Calculated properties

HSE06 run on Mo1 Ru1 Si1 (Pnma, #62) (remark: doubtful: it includes the strain energy of another functional's geometry) finished: ΔEf = -0.47 eV per atom
HSE06 run on Cu8 In1 Sn2 (C2/m, #12) finished: ΔEf = 0.01 eV per atom
LDA run on Hf2FeN (P63/mmc) finished: ΔEf = -1.00 eV per atom
HSE06 run on Re4 Si1 Ta3 (Pmmm, #47) (remark: doubtful: it includes the strain energy of another functional's geometry) finished: ΔEf = -0.48 eV per atom
PET-OMat-S (machine-learned potential) run on Nb5 Pd1 Ta1 Ti1 (Immm, #71) finished: ΔEf = -0.05 eV per atom
PET-MAD-S 1.6 (machine-learned potential) run on Pb2CdSnS4 (R3m) finished: ΔEf = -0.63 eV per atom
optB88-vdW run on Hg1 Se2 Te1 (C2/m, #12) finished: ΔEf = -0.15 eV per atom
PET-MAD-S 1.6+D3(BJ) (machine-learned potential) run on Ag5 Cl4 F1 (I4/mmm, #139) finished: ΔEf = -0.70 eV per atom